Compound; Case; Functional; Remark; Result
P substituting for Co at the coincidence interface of Si-terminated CoSi2(111) with Ru(0001); lowest-energy site, 1 solute atom per 0.86 nm², 7:13 coincidence of surface unit cells, 5.2° in-plane rotation, Ru strained by 2% and 2%; r2SCAN meta-GGA; an idealized interface, with no sites tried inside the Ru; "shortest P-Ru distance from the solute 2.54 Å; shortest P-Si distance from the solute 2.64 Å; Bader charge of the P solute -0.59 e; Voronoi volume of the P solute 15.0 Å³"
P-for-Al substitution at the CSL interface of RuAl(110) and TiN(111) (Ti-terminated); minimum-energy site, areal solute density 1/1.64 nm⁻², commensurate 13:21 surface cells, θ = 11.3°, ε(TiN) = 1.7%, -1.2%; r2SCAN meta-GGA; an idealized interface, with no sites tried inside the TiN; "shortest P-Ru distance from the solute 2.31 Å; shortest P-Ti distance from the solute 2.50 Å; shortest P-Al distance from the solute 2.86 Å; Bader charge of the P solute -0.54 e; Voronoi volume of the P solute 12.3 Å³"
phosphorus impurity at the (11-22)[1-100] symmetric tilt boundary in hexagonal close-packed ruthenium; preferred segregation site, areal solute density 1/0.95 nm⁻²; r2SCAN meta-GGA; -; "shortest P-Ru distance from the solute 2.45 Å; Bader charge of the P solute -0.35 e; Voronoi volume of the P solute 13.4 Å³"
Σ3 (112)[1-10] symmetric tilt CSL boundary in CsCl-type RuAl with Al substituted by P; preferred segregation site, areal solute density 1/0.87 nm⁻²; r2SCAN meta-GGA; the host has moments that may be an artifact; "shortest P-Ru distance from the solute 2.37 Å; shortest P-Al distance from the solute 2.77 Å; Bader charge of the P solute -0.39 e; Voronoi volume of the P solute 12.7 Å³"
P at the coincidence interface of Ru(0001) with N-terminated TiN(111); most stable site, one solute atom per 1.01 nm², matched at 16:13 surface cells, rotated by 13.9°, TiN strained by 0.3% and 0.3%; r2SCAN meta-GGA; an idealized interface, with no sites tried inside the TiN; "shortest P-Ru distance from the solute 2.26 Å; shortest P-N distance from the solute 2.85 Å; Bader charge of the P solute -0.10 e; Voronoi volume of the P solute 13.1 Å³"